Within transition-state theory on optB88-vdW//r2SCAN+rVV10, the reaction Mo(PhEt)2 → Mo(PhEt)* + PhEt* (Mo(PhEt)2 = bis(ethylbenzene)molybdenum) at a full inhibitor layer of butanal (bound by butanal → C4H7O* + ½ H2; 5.9 per nm²) on bare Mo(110) (1.54 nm² cell, gas at 10 Pa) (remark: not checked against measurements; a surface atom is drawn up, over an unknown barrier; from a constrained structure, not a true saddle; the final products' energy is unknown; with estimated vibrations) is found to have a base-10 logarithm of the per-site net rate in s⁻¹ at 150 °C, assuming no competing reactions of -91.1, a base-10 logarithm of the per-site net rate in s⁻¹ at 250 °C, assuming no competing reactions of -73.9 and a base-10 logarithm of the per-site net rate in s⁻¹ at 350 °C, assuming no competing reactions of -62.2. OH-covered m-ZrO₂(1̄11) with 4.5 nm⁻² bridge-bonded OH, after one-for-one F-for-OH exchange of 3.0 OH nm⁻² (1.33 nm² supercell) was studied in r2SCAN+rVV10, where its modification-induced vacuum level shift, measured against the potential deep inside the slab equals 0.40 eV. A vacancy of Al next to a vacancy of N in wurtzite AlN (P63mc) (charge +1, spin 1/2, about C1 symmetry) was studied in r2SCAN on HSE06 geometries, where its total net spin on aluminum atoms equals 0.00 electrons and its total net spin on nitrogen atoms equals 1.00 electrons. Within LDA, GdScO₃ crystallized in a perovskite lattice ((001)-oriented film under -2% biaxial strain, space group P21/m) (remark: not checked against measurements) is found to have a strain energy referenced to the fully relaxed, stress-free cell of 48.1 meV per formula unit and a mean in-plane stress σ∥ (tension positive) of -6.6 GPa. gaseous InMe3(SMe2) (name: (dimethyl sulfide)trimethylindium) was studied in binary-encounter-Bethe (BEB) theory on Hartree-Fock orbitals with an ωB97M-V threshold (remark: not checked against measurements), where its 70 eV total electron ionisation (EI) cross-section equals 22.9 Å², its 100 eV total electron ionisation (EI) cross-section equals 22.2 Å², its 200 eV total electron ionisation (EI) cross-section equals 17.5 Å², its 500 eV total electron ionisation (EI) cross-section equals 10.3 Å² and its 1000 eV total electron ionisation (EI) cross-section equals 6.25 Å². Within r2SCAN, an O atom (bonded to 1 In, 2 Ga and 1 Zn; 3.37 Å from the defect) at interstitial H (charge -1; as a hydroxyl; nearest metals Zn at 2.4 Å, In at 2.6 Å, In at 2.6 Å, Zn at 2.8 Å and In at 3.2 Å) in glassy InGaZnO₄ (remark: such values missed their lab check; a learned potential made the glass; it may ionize in a larger cell; metals trap two of the electrons, and in HSE06 such forms are almost never as stable as charge +1; includes a lasting rearrangement of the glass) is found to have a ¹⁷O NMR quadrupolar coupling parameter C_Q of 3.73 MHz and an electric field gradient asymmetry parameter of 0.58. Within ωB97M-V/SMD//B3LYP-D4 with no outer waters, [Cu(H₃SiO₄)(H₂O)₅]⁺ in aqueous solution (octahedral, doublet, ligand bound by 1 O, protonated at O ×3; ligand, in any protonation state: silicate) is found to have a q_IAO(Cu) of 1.45 e, an IAO charge on the H₃SiO₄ ligand of -0.71 e, a mean net charge per inner-sphere water molecule in the intrinsic atomic orbital basis of 0.05 e, an IAO charge on the most positive H of 0.439 e and a Cu spin population of 0.79. Within LAK on r2SCAN geometries, an O atom (bonded to 2 In and 1 Zn at 1.95 to 2.07 Å) in amorphous In-Ga-Zn oxide (In:Ga:Zn = 3:1:1) (defect-free, quenched sample 4) (remark: such values missed their lab check; a learned potential made the glass) is found to have a ¹⁷O NMR quadrupolar coupling parameter C_Q of 4.22 MHz.